Simulation summary

formula & symmetry & case & method & remark & result \\
\hline
B1 hafnium(IV) carbide(0 0 1) & - & 11.5 Å film & DFT (PBEsol) & - & mean nearest-neighbor separation 2.258 Å; geometric slab thickness excluding atomic radii 9.235 Å; minimum atomic pair distance r_min 2.206 Å \\
titanium(II) hydride & - & (101)-oriented film, about 8 Å thick, with F for the outermost H & DFT (PBE) & - & workfunction 4.06 eV \\
TiW3C2N2 & P3m1 & - & DFT (PBEsol) & - & a 2.884 Å; lattice parameter c 11.23 Å \\
WMo(0 1 0) & Cmmm & 6.7 Å film & r2SCAN meta-GGA & - & mean density of states in a window of roughly ±0.2 eV centred on EF 0.862 states/eV per atom \\
Al5InAs6 & Cm & (010) surface, 18.3 Å film & DFT (PBEsol) & - & calculated E_gap 0.85 eV \\
WMoC2(11-20) & P-6m2 & 7.2 Å film & r2SCAN meta-GGA & doubtful & mean density of states in a window of roughly ±0.2 eV centred on EF 0.363 states/eV per atom \\
H4FeO2Cl2(1 1 0) & C2/m & 11.5 Å film & DFT (PBE) & - & net magnetic moment μ 0.44 μ_B/atom \\
Pd4Se & P-42_1c & - & DFT (PBEsol) & - & mean density of states in a window of roughly ±0.2 eV centred on EF 0.447 states/eV per atom \\
Co2Pd & P-3m1 & Ga_Co center, 1 in 18 & DFT-LDA & - & ΔE_sub -1.05 eV \\
hexagonal tungsten silicide(0001) & - & 6.6 Å film & PET-MAD-S 1.6 (machine-learned potential) & - & specific surface energy 1.98 J/m² \\
Ti2NbN3(0 0 1) & I4/mmm & 6.4 Å film & DFT (PBEsol) & - & workfunction 3.11 eV \\
TiTaCN & R3m & S_C center, 1 in 7 & DFT (PBE) & - & mean density of states in a window of roughly ±0.4 eV centred on EF 0.390 states/eV per atom \\